According to r2SCAN, Sb substituting for Bi in In3Bi3Se8 in R-3m (1 in 6) has a lattice constant a of 8.510 Å, a lattice constant c of 20.44 Å, a mean distance from the doped site to its 6 nearest neighbours of 2.899 Å and a change in volume per atom of -0.621 %.